| Formula | System | Method | Remark | Result |
|---|---|---|---|---|
| In-Ga-O in the amorphous phase (In:Ga at. ratio 3:1) | O atom (bonded to 2 In and 1 Ga at 1.80 to 2.12 Å), defect-free, quenched sample 3 | r2SCAN meta-GGA | such values missed their lab check; a learned potential made the glass | oxygen-17 quadrupolar coupling C_Q 5.23 MHz; EFG asymmetry parameter η 0.36 |
| amorphous In-Ga-Zn-O (In:Ga:Zn = 4:2:3) | O atom (bonded to 2 In and 1 Ga; 3.29 Å from the defect) at interstitial H (charge -1; as H on metal; nearest metals In at 2.0 Å, In at 2.0 Å, In at 2.3 Å, Zn at 3.0 Å and Zn at 3.0 Å) | HSE06 on r²SCAN geometries | such values missed their lab check; a learned potential made the glass; usually not the lowest form at this charge; includes a lasting rearrangement of the glass | oxygen-17 quadrupolar coupling C_Q 4.52 MHz |
| amorphous In-Ga-Zn-O (In:Ga:Zn = 1:1:4) | O atom (of a hydroxyl; neighbours Zn at 1.98 Å (which has 4 O), In at 2.06 Å (5 O); H at 0.985 Å; 0.99 Å from the defect) at interstitial H (charge +1; as a hydroxyl; nearest metals Zn at 2.3 Å, Ga at 2.5 Å, Zn at 2.5 Å, In at 2.6 Å and Zn at 2.9 Å) | r2SCAN meta-GGA | such values missed their lab check; a learned potential made the glass; includes a lasting rearrangement of the glass; the sign means little, as η is near 1 | oxygen-17 quadrupolar coupling C_Q -4.87 MHz; EFG asymmetry parameter η 0.90 |
| amorphous In-Ga-Zn-O (In:Ga:Zn = 1:1:2) | O atom (neighbours Ga at 1.85 Å (which has 4 O), Zn at 1.99 Å (4 O), Zn at 2.04 Å (4 O), Zn at 2.22 Å (4 O); 2.37 Å from the defect) at interstitial H (charge -1; as H on metal; nearest metals Zn at 1.7 Å, In at 1.9 Å, Zn at 2.3 Å, Zn at 2.9 Å and Ga at 3.1 Å) | HSE06 on r²SCAN geometries | such values missed their lab check; a learned potential made the glass; usually not the lowest form at this charge; includes a lasting rearrangement of the glass | oxygen-17 quadrupolar coupling C_Q -3.71 MHz; EFG asymmetry parameter η 0.72 |
| a-InGaZnO4 obtained at a quenching rate of 270 K ps⁻¹ | O atom (bonded to 2 In, 1 Ga and 1 Zn; 3.93 Å from the defect) at interstitial H (charge -1; as H on metal; nearest metals Zn at 1.6 Å, In at 1.8 Å, Zn at 3.0 Å, Ga at 3.2 Å and In at 3.3 Å) | LAK on r²SCAN geometries | such values missed their lab check; a learned potential made the glass; usually not the lowest form at this charge; includes a lasting rearrangement of the glass; the sign means little, as η is near 1 | oxygen-17 quadrupolar coupling C_Q 2.68 MHz |
| amorphous Ga-Zn oxide (Ga:Zn = 5:1) | O atom (bonded to 4 Ga at 1.91 to 2.16 Å), defect-free, quenched sample 1 | r²SCAN with semicore states | such values missed their lab check; a learned potential made the glass | oxygen-17 quadrupolar coupling C_Q -2.70 MHz |
| amorphous In-Ga-Zn-O (In:Ga:Zn = 4:1:1) | O atom (bonded to 2 In and 1 Zn at 1.92 to 2.06 Å), defect-free, quenched sample 2 | LAK on r²SCAN geometries | such values missed their lab check; a learned potential made the glass | oxygen-17 quadrupolar coupling C_Q 4.32 MHz |
| Ga-Zn-O in the amorphous phase (Ga:Zn at. ratio 1:2) | O atom (bonded to 2 Ga and 1 Zn; to 2 Ga and 2 Zn without the defect; 3.46 Å from the defect) at an O vacancy holding one H (charge -1; as H on metal; the missing O was bonded to 1 Ga and 3 Zn; nearest metals Zn at 1.5 Å, Zn at 1.6 Å, Zn at 1.8 Å, Zn at 2.0 Å and Zn at 3.3 Å) | r2SCAN meta-GGA | such values missed their lab check; a learned potential made the glass; metals trap two of the electrons, and in HSE06 such forms are almost never as stable as charge +1 | oxygen-17 quadrupolar coupling C_Q 4.71 MHz; EFG asymmetry parameter η 0.11 |
| In-Ga-O in the amorphous phase (In:Ga at. ratio 1:2) | O atom (bonded to 3 Ga; 2.33 Å from the defect) at an O vacancy holding two H (charge +2; as one H on metal and a hydroxyl; the missing O was bonded to 4 Ga; nearest metals Ga at 1.8 Å, Ga at 2.0 Å, Ga at 2.2 Å, Ga at 2.2 Å and Ga at 3.3 Å) | r2SCAN meta-GGA | such values missed their lab check; a learned potential made the glass | oxygen-17 quadrupolar coupling C_Q 6.77 MHz; EFG asymmetry parameter η 0.45 |
| amorphous In-Ga-Zn-O (In:Ga:Zn = 5:1:6) | O atom (neighbours Ga at 1.91 Å (which has 4 O), Zn at 2.01 Å (4 O), In at 2.26 Å (5 O), In at 2.28 Å (5 O); 2.14 Å from the defect) at an O vacancy (charge +2; the missing O was bonded to 1 In, 1 Ga and 2 Zn; nearest metals Zn at 2.0 Å, Ga at 2.1 Å, In at 2.3 Å, Zn at 2.8 Å and Zn at 3.0 Å) | r2SCAN meta-GGA | such values missed their lab check; a learned potential made the glass | oxygen-17 quadrupolar coupling C_Q -2.03 MHz; EFG asymmetry parameter η 0.26 |
| amorphous In-Ga-Zn-O (In:Ga:Zn = 5:1:3) | O atom (bonded to 4 In; 3.83 Å from the defect) at interstitial H (charge +1; as a hydroxyl; nearest metals Zn at 2.3 Å, In at 2.6 Å, In at 2.7 Å, In at 2.7 Å and Zn at 3.0 Å) | r2SCAN meta-GGA | such values missed their lab check; a learned potential made the glass | oxygen-17 quadrupolar coupling C_Q 2.64 MHz; EFG asymmetry parameter η 0.40 |
| amorphous In-Ga-Zn-O (In:Ga:Zn = 3:1:2) | O atom (bonded to 4 In at 2.07 to 2.54 Å), defect-free, quenched sample 2 | LAK on r²SCAN geometries | such values missed their lab check; a learned potential made the glass | oxygen-17 quadrupolar coupling C_Q 2.94 MHz |
| amorphous In-Ga-Zn-O (In:Ga:Zn = 1:3:6) | O atom (bonded to 1 In, 1 Ga and 2 Zn; 2.76 Å from the defect) at an O vacancy holding one H (charge +1; as H on metal; the missing O was bonded to 1 In, 1 Ga and 2 Zn; nearest metals Ga at 1.9 Å, Zn at 2.0 Å, Zn at 2.4 Å, In at 2.8 Å and Zn at 3.6 Å) | r2SCAN meta-GGA | such values missed their lab check; a learned potential made the glass | oxygen-17 quadrupolar coupling C_Q -2.36 MHz; EFG asymmetry parameter η 0.42 |
| Ga-Zn-O in the amorphous phase (Ga:Zn at. ratio 1:1) | O atom (bonded to 2 Ga and 2 Zn; to 2 Ga and 1 Zn without the defect; 2.77 Å from the defect) at interstitial H (charge -1; as a hydroxyl; nearest metals Ga at 2.4 Å, Zn at 2.4 Å, Ga at 2.7 Å, Ga at 2.8 Å and Ga at 2.8 Å) | r2SCAN meta-GGA | such values missed their lab check; a learned potential made the glass; metals trap two of the electrons, and in HSE06 such forms are almost never as stable as charge +1; includes a lasting rearrangement of the glass | oxygen-17 quadrupolar coupling C_Q 2.74 MHz; EFG asymmetry parameter η 0.85 |
| In-Ga-O in the amorphous phase (In:Ga at. ratio 2:1) | O atom (bonded to 2 In and 1 Ga at 1.85 to 2.10 Å), defect-free, quenched sample 1 | r2SCAN meta-GGA | such values missed their lab check; a learned potential made the glass | oxygen-17 quadrupolar coupling C_Q 5.43 MHz; EFG asymmetry parameter η 0.27 |
| In-Zn-O in the amorphous phase (In:Zn at. ratio 1:5) | O atom (bonded to 1 In and 3 Zn at 1.97 to 2.13 Å), defect-free, quenched sample 1 | r2SCAN meta-GGA | such values missed their lab check; a learned potential made the glass | oxygen-17 quadrupolar coupling C_Q -2.34 MHz; EFG asymmetry parameter η 0.82 |
| In-Zn-O in the amorphous phase (In:Zn at. ratio 1:1) | O atom (bonded to 4 In at 2.07 to 2.36 Å), defect-free, quenched sample 4 | r²SCAN with semicore states | such values missed their lab check; a learned potential made the glass | oxygen-17 quadrupolar coupling C_Q 2.97 MHz |
| amorphous In-Ga-Zn-O (In:Ga:Zn = 1:2:1) | O atom (bonded to 2 In and 1 Ga; 3.70 Å from the defect) at an O vacancy (charge +2; the missing O was bonded to 2 In and 1 Ga; nearest metals In at 2.4 Å, Ga at 2.6 Å, Ga at 2.8 Å, In at 3.0 Å and Ga at 3.2 Å) | LAK on r²SCAN geometries | such values missed their lab check; a learned potential made the glass | oxygen-17 quadrupolar coupling C_Q 3.84 MHz |
| amorphous In-Ga-Zn-O (In:Ga:Zn = 2:2:1) | O atom (bonded to 1 In and 2 Ga at 1.82 to 2.30 Å), defect-free, quenched sample 1 | r²SCAN with semicore states | such values missed their lab check; a learned potential made the glass | oxygen-17 quadrupolar coupling C_Q 5.07 MHz |
| amorphous In-Ga-Zn-O (In:Ga:Zn = 3:1:1) | O atom (bonded to 2 In, 1 Ga and 1 Zn; 3.06 Å from the defect) at an O vacancy (charge 0; the missing O was bonded to 2 In and 2 Zn; nearest metals In at 1.7 Å, Zn at 2.1 Å, In at 2.2 Å, Zn at 2.6 Å and Ga at 3.2 Å) | r2SCAN meta-GGA | such values missed their lab check; a learned potential made the glass | oxygen-17 quadrupolar coupling C_Q 1.69 MHz; EFG asymmetry parameter η 0.83 |
| In-Zn-O in the amorphous phase (In:Zn at. ratio 5:1) | O atom (bonded to 2 In and 2 Zn; 3.70 Å from the defect) at interstitial H (charge +1; as a hydroxyl; nearest metals In at 2.4 Å, Zn at 2.5 Å, In at 2.6 Å, Zn at 2.9 Å and In at 3.2 Å) | LAK on r²SCAN geometries | such values missed their lab check; a learned potential made the glass | oxygen-17 quadrupolar coupling C_Q 3.04 MHz |
| amorphous In-Ga-Zn oxide (In:Ga:Zn = 2:3:1) | O atom (bonded to 3 In and 1 Zn; 3.69 Å from the defect) at interstitial H (charge +1; as a hydroxyl; nearest metals Ga at 2.4 Å, Ga at 2.7 Å, In at 2.7 Å, Zn at 2.8 Å and Ga at 2.9 Å) | LAK on r²SCAN geometries | such values missed their lab check; a learned potential made the glass | oxygen-17 quadrupolar coupling C_Q 1.43 MHz |
| amorphous In-Ga-Zn-O (In:Ga:Zn = 10:1:1) | O atom (bonded to 4 In at 2.04 to 2.56 Å), defect-free, quenched sample 4 | HSE06 on r²SCAN geometries | such values missed their lab check; a learned potential made the glass | oxygen-17 quadrupolar coupling C_Q 4.20 MHz |
| amorphous In-Ga-Zn-O (In:Ga:Zn = 2:1:1) | O atom (bonded to 3 In and 1 Ga; 2.76 Å from the defect) at interstitial H (charge +1; as a hydroxyl; nearest metals In at 2.6 Å, In at 2.8 Å, In at 2.8 Å, In at 3.0 Å and Ga at 3.1 Å) | LAK on r²SCAN geometries | such values missed their lab check; a learned potential made the glass; the sign means little, as η is near 1 | oxygen-17 quadrupolar coupling C_Q -2.33 MHz |